Simulation summary

BaPtSi3 [#107]
functional: HSE06
remark: without LO-TO splitting
highest phonon wavenumber at q = 0 (without LO–TO splitting): 350 cm-1

AlSbO2 [#12]
functional: TM
volume: 13 Å³/atom

Rb2AgIrCl6 [I4/m]
functional: PET-MAD-S 1.6 (machine-learned potential)
remark: without LO-TO splitting
highest phonon wavenumber at q = 0 (without LO–TO splitting): 323 cm-1

CsMgAs [#129]
functional: PBEsol
Debye temperature derived from elastic moduli: 207.3 K

SrCaSF2 [#107], (1+1) SL
functional: r²SCAN
theoretical E_gap: 3.9 eV

cesium hexafluoroaurate (CsAuF6) [#166], (0001) biaxial strain, ε = +0.5%
functional: HSE06
volume: 20 Å³/atom

Cu3In2ScO6 [C2/m]
functional: r²SCAN
remark: doubtful
m_h* (harmonic average over directions): 2.902 mₑ

GaPSe4 [#112]
functional: r²SCAN
remark: doubtful: it includes the strain energy of another functional's geometry
E_form: -0.4 eV atom⁻¹

Cd3SnSeTe3 [#160]
functional: PBEsol
electron band mass: 0.20 mₑ

LaAlSeS [#6]
functional: r²SCAN
volume: 24 Å³/atom

Ta6TiVCo4 [Amm2]
functional: PBEsol
v_L (polycrystal): 4.882 km s⁻¹
shear sound speed (polycrystalline): 2.299 km s⁻¹
Debye temperature derived from elastic moduli: 315.1 K

AlB2N3 [P3m1], at 3 GPa
functional: r²SCAN
volume: 7 Å³/atom